The reaction Si-O + H2O → Si-OH + H-O of one molecule with one Si-O bond in Si27C18O45H54 supercell representing low-k OSG (SiCOH) with 2 terminal methyls per 3 Si (scission of a representative 1.61 Å bond, with 4 O around the attacked silicon and 2 Si subtending 145° at the leaving oxygen) was studied in r²SCAN+rVV10 (remark: this method missed its lab check on reaction energies; the glass is a bond-switching model), where its free energy of reaction (each gas at 1 bar, 25 °C) equals 0.58 eV, its free energy of reaction (each gas at 1 bar, 400 °C) equals 1.19 eV and its free energy of reaction (each gas at 1 bar, 900 °C) equals 1.95 eV.